Relaxed structures from a DFT study of the etch step (*Ge)3GeI + I2(g) → (*Ge)2GeI2 + *GeI (I2 breaking the Ge-Ge back bond) on Ge(111), with one H on each top Ge atom

They can include metastable forms and reference structures, such as a clean host or a free molecule. Learned potentials proposed many of the starting structures, and made any amorphous part.

A slab (Ge54H17I3), relaxed in r2SCAN+rVV10 with the first 27 atoms held:
74
Lattice="11.9997 0 0 -5.9999 10.3921 0 0 0 27.5" pbc="T T F"
H 0 0 6
H 4 0 6
H 8 0 6
H -2 3.464 6
H 2 3.464 6
H 6 3.464 6
H -4 6.928 6
H 0 6.928 6
H 4 6.928 6
Ge 0 0 7.541
Ge 4 0 7.541
Ge 8 0 7.541
Ge -2 3.464 7.541
Ge 2 3.464 7.541
Ge 6 3.464 7.541
Ge -4 6.928 7.541
Ge 0 6.928 7.541
Ge 4 6.928 7.541
Ge 0 2.309 8.358
Ge 4 2.309 8.358
Ge 8 2.309 8.358
Ge -2 5.773 8.358
Ge 2 5.773 8.358
Ge 6 5.773 8.358
Ge -4 9.237 8.358
Ge 0 9.237 8.358
Ge 4 9.237 8.358
Ge 0.005 2.308 10.788
Ge 4.005 2.305 10.794
Ge 8.002 2.306 10.793
Ge -1.998 5.776 10.797
Ge 2.002 5.773 10.795
Ge 6.003 5.771 10.794
Ge -3.99 9.237 10.795
Ge -0.006 9.237 10.797
Ge 4 9.238 10.793
Ge 2.003 1.154 11.606
Ge 6.006 1.152 11.619
Ge 10.008 1.155 11.604
Ge 0.003 4.614 11.604
Ge 4.004 4.615 11.608
Ge 8.004 4.614 11.608
Ge -1.997 8.079 11.64
Ge 1.999 8.084 11.61
Ge 6.005 8.084 11.598
Ge 2.007 1.154 14.042
Ge 10.015 1.156 14.04
Ge 0.007 4.612 14.038
Ge 8.004 4.61 14.046
Ge 6.023 8.095 14.038
Ge 6.004 1.151 14.062
Ge 4.005 4.591 14.054
Ge -1.997 8.079 14.095
Ge 1.978 8.093 14.055
Ge 0.011 0.004 14.838
Ge 4 0.009 14.847
Ge 8.021 0.011 14.834
Ge -1.99 3.462 14.83
Ge 1.998 3.456 14.841
Ge 6.013 3.457 14.848
Ge 4.005 6.929 14.761
Ge 7.993 6.911 14.841
Ge 0.007 6.904 14.851
H 0.017 0 16.378
H 8.064 0.033 16.374
H 3.976 0.063 16.383
H 1.998 3.449 16.38
H -1.986 3.459 16.371
H 6.016 3.458 16.388
H 0.041 6.847 16.384
H 7.942 6.885 16.38
I 4.014 6.961 17.333
I 0.212 9.206 18.525
I -2.192 8.043 18.612

A slab (Ge54H17I3), relaxed in r2SCAN+rVV10 with the first 27 atoms held:
74
Lattice="11.9997 0 0 -5.9999 10.3921 0 0 0 27.5" pbc="T T F"
H 0 0 6
H 4 0 6
H 8 0 6
H -2 3.464 6
H 2 3.464 6
H 6 3.464 6
H -4 6.928 6
H 0 6.928 6
H 4 6.928 6
Ge 0 0 7.541
Ge 4 0 7.541
Ge 8 0 7.541
Ge -2 3.464 7.541
Ge 2 3.464 7.541
Ge 6 3.464 7.541
Ge -4 6.928 7.541
Ge 0 6.928 7.541
Ge 4 6.928 7.541
Ge 0 2.309 8.358
Ge 4 2.309 8.358
Ge 8 2.309 8.358
Ge -2 5.773 8.358
Ge 2 5.773 8.358
Ge 6 5.773 8.358
Ge -4 9.237 8.358
Ge 0 9.237 8.358
Ge 4 9.237 8.358
Ge 0.005 2.313 10.784
Ge 4.005 2.304 10.793
Ge 7.996 2.309 10.797
Ge -1.999 5.774 10.796
Ge 2.003 5.771 10.795
Ge 6.004 5.77 10.795
Ge -3.991 9.236 10.792
Ge -0.003 9.238 10.798
Ge 4.002 9.232 10.796
Ge 6.002 1.15 11.634
Ge 2 1.155 11.597
Ge 10.007 1.155 11.589
Ge 0.003 4.617 11.606
Ge 4.005 4.613 11.609
Ge 8.004 4.617 11.618
Ge -1.995 8.079 11.627
Ge 1.999 8.081 11.617
Ge 6.009 8.081 11.605
Ge 2.003 1.157 14.027
Ge 10.041 1.169 14.024
Ge 0.009 4.619 14.041
Ge 6.031 8.089 14.047
Ge 5.988 1.152 14.088
Ge 4.006 4.587 14.052
Ge 8.004 4.615 14.059
Ge -1.997 8.08 14.072
Ge 1.983 8.074 14.07
Ge 0.017 0.001 14.836
Ge 8.038 0.013 14.783
Ge -1.987 3.467 14.831
Ge 1.997 3.455 14.838
Ge 4.018 6.919 14.774
Ge -2.024 10.39 14.85
Ge 6.013 3.463 14.863
Ge -3.99 6.918 14.857
Ge -0.007 6.908 14.864
H 0.018 0.013 16.375
H 3.876 0.021 16.381
H 8.182 0.064 16.355
H -1.98 3.443 16.371
H 1.999 3.441 16.377
H 6.009 3.471 16.402
H -0.011 6.846 16.398
H -3.996 6.922 16.395
I 4.045 6.913 17.335
I 0.579 9.73 17.851
I -1.424 8.838 19.464

A slab (Ge54H17I3), relaxed in r2SCAN+rVV10 with the first 27 atoms held:
74
Lattice="11.9997 0 0 -5.9999 10.3921 0 0 0 27.5" pbc="T T F"
H 0 0 6
H 4 0 6
H 8 0 6
H -2 3.464 6
H 2 3.464 6
H 6 3.464 6
H -4 6.928 6
H 0 6.928 6
H 4 6.928 6
Ge 0 0 7.541
Ge 4 0 7.541
Ge 8 0 7.541
Ge -2 3.464 7.541
Ge 2 3.464 7.541
Ge 6 3.464 7.541
Ge -4 6.928 7.541
Ge 0 6.928 7.541
Ge 4 6.928 7.541
Ge 0 2.309 8.358
Ge 4 2.309 8.358
Ge 8 2.309 8.358
Ge -2 5.773 8.358
Ge 2 5.773 8.358
Ge 6 5.773 8.358
Ge -4 9.237 8.358
Ge 0 9.237 8.358
Ge 4 9.237 8.358
Ge 0.002 2.306 10.794
Ge 4.002 2.311 10.799
Ge 8.002 2.306 10.794
Ge -1.998 5.773 10.791
Ge 2.004 5.768 10.798
Ge 6 5.768 10.798
Ge -3.99 9.239 10.79
Ge -0.005 9.239 10.791
Ge 4.002 9.239 10.794
Ge 2.004 1.152 11.611
Ge 6.003 1.152 11.611
Ge 10.004 1.153 11.616
Ge 0.001 4.616 11.606
Ge 4.004 4.618 11.643
Ge 8.006 4.616 11.606
Ge -1.997 8.077 11.616
Ge 1.999 8.081 11.598
Ge 6.008 8.082 11.596
Ge 2.007 1.143 14.048
Ge 6.001 1.144 14.048
Ge 0.002 4.612 14.041
Ge 8.009 4.612 14.041
Ge 1.972 8.095 14.04
Ge 6.037 8.094 14.038
Ge 10.005 1.149 14.057
Ge 4.006 4.571 14.109
Ge -1.996 8.081 14.057
Ge 4.006 6.937 14.741
Ge 0.008 0 14.844
Ge 8.003 0.002 14.844
Ge -1.993 3.459 14.834
Ge -3.987 6.913 14.842
Ge -0.001 6.913 14.842
Ge -1.994 10.387 14.845
Ge 1.975 3.441 14.852
Ge 6.039 3.441 14.853
H 4.008 0.001 16.384
H 1.925 3.418 16.386
H 6.09 3.418 16.387
H -1.99 3.467 16.374
H 0.013 6.915 16.382
H 8.003 6.915 16.381
H -5.979 10.382 16.383
H 1.995 10.384 16.383
I 4.019 7.232 17.341
I 3.993 4.204 18.556
I 3.97 1.587 19.354

A slab (Ge54H17I3), relaxed in r2SCAN+rVV10 with the first 27 atoms held:
74
Lattice="11.9997 0 0 -5.9999 10.3921 0 0 0 27.5" pbc="T T F"
H 0 0 6
H 4 0 6
H 8 0 6
H -2 3.464 6
H 2 3.464 6
H 6 3.464 6
H -4 6.928 6
H 0 6.928 6
H 4 6.928 6
Ge 0 0 7.541
Ge 4 0 7.541
Ge 8 0 7.541
Ge -2 3.464 7.541
Ge 2 3.464 7.541
Ge 6 3.464 7.541
Ge -4 6.928 7.541
Ge 0 6.928 7.541
Ge 4 6.928 7.541
Ge 0 2.309 8.358
Ge 4 2.309 8.358
Ge 8 2.309 8.358
Ge -2 5.773 8.358
Ge 2 5.773 8.358
Ge 6 5.773 8.358
Ge -4 9.237 8.358
Ge 0 9.237 8.358
Ge 4 9.237 8.358
Ge 0.001 2.314 10.79
Ge 7.997 2.315 10.79
Ge 3.998 2.467 10.772
Ge -1.998 5.743 10.787
Ge 2.135 5.702 10.811
Ge 5.869 5.708 10.812
Ge -4.01 9.224 10.798
Ge 0.018 9.225 10.799
Ge 4.001 9.252 10.809
Ge 2.055 1.18 11.485
Ge 5.946 1.182 11.485
Ge 10 1.17 11.615
Ge 0.056 4.64 11.561
Ge 7.95 4.643 11.562
Ge 2.035 8.029 11.608
Ge 5.974 8.032 11.608
Ge -1.995 8.053 11.557
Ge 4.005 4.611 12.065
Ge 2.061 1.13 13.885
Ge 5.947 1.131 13.885
Ge 7.984 4.65 14
Ge 0.026 4.651 14
Ge -1.996 8.043 13.98
Ge 10.003 1.178 14.057
Ge 1.929 8.137 14.08
Ge 6.081 8.137 14.08
Ge -1.995 10.335 14.748
Ge 0.088 0.08 14.753
Ge 7.919 0.08 14.75
Ge -1.993 3.505 14.809
Ge -3.972 6.919 14.874
Ge -0.017 6.922 14.874
Ge 1.734 3.238 15.032
Ge 6.281 3.236 15.034
Ge 4.004 7.754 15.363
Ge 4.009 3.635 15.835
H 0.299 0.17 16.267
H 7.709 0.167 16.264
H -1.992 3.534 16.35
H -1.994 10.285 16.278
H 1.126 2.87 16.406
H 6.894 2.864 16.405
H -3.929 6.916 16.413
H -0.055 6.917 16.413
I 4.006 5.843 17.233
I 4.003 9.276 17.534
I 4.01 2.251 18.051

A slab (Ge54H17I3), relaxed in r2SCAN+rVV10 with the first 27 atoms held:
74
Lattice="11.9997 0 0 -5.9999 10.3921 0 0 0 27.5" pbc="T T F"
H 0 0 6
H 4 0 6
H 8 0 6
H -2 3.464 6
H 2 3.464 6
H 6 3.464 6
H -4 6.928 6
H 0 6.928 6
H 4 6.928 6
Ge 0 0 7.541
Ge 4 0 7.541
Ge 8 0 7.541
Ge -2 3.464 7.541
Ge 2 3.464 7.541
Ge 6 3.464 7.541
Ge -4 6.928 7.541
Ge 0 6.928 7.541
Ge 4 6.928 7.541
Ge 0 2.309 8.358
Ge 4 2.309 8.358
Ge 8 2.309 8.358
Ge -2 5.773 8.358
Ge 2 5.773 8.358
Ge 6 5.773 8.358
Ge -4 9.237 8.358
Ge 0 9.237 8.358
Ge 4 9.237 8.358
Ge -0.003 2.305 10.79
Ge 4.006 2.324 10.798
Ge 8.028 2.322 10.787
Ge -2.007 5.772 10.79
Ge 1.988 5.764 10.809
Ge 5.992 5.92 10.812
Ge -4.137 9.16 10.772
Ge 0.019 9.227 10.799
Ge 4.129 9.155 10.812
Ge 2.005 1.094 11.485
Ge -2.051 8.115 11.486
Ge 10.009 1.095 11.562
Ge 6.028 1.164 11.556
Ge -0.013 4.61 11.615
Ge 7.954 4.65 11.562
Ge 4.031 4.666 11.608
Ge 2.064 8.079 11.608
Ge 6.009 8.082 12.065
Ge 2.052 1.113 13.885
Ge -2.007 8.139 13.887
Ge 9.985 1.113 14
Ge 6.037 1.17 13.98
Ge 7.965 4.616 14
Ge 3.994 4.52 14.08
Ge -0.02 4.603 14.057
Ge 1.916 8.115 14.08
Ge 4.052 0.024 14.749
Ge 1.974 3.347 14.753
Ge 9.968 3.436 14.809
Ge -0.111 6.956 14.751
Ge 7.997 0.016 14.874
Ge 6.021 3.443 14.874
Ge 0.064 0.342 15.034
Ge -3.663 6.798 15.036
Ge 3.289 6.512 15.361
Ge 6.855 8.566 15.84
H 4.096 0.049 16.278
H 2.001 3.117 16.266
H -0.291 7.094 16.264
H 7.982 0.052 16.412
H 0.078 1.053 16.407
H 6.046 3.408 16.413
H 9.942 3.42 16.35
H -3.034 6.452 16.406
I 4.939 7.468 17.24
I 1.969 5.749 17.529
I -3.94 9.258 18.05
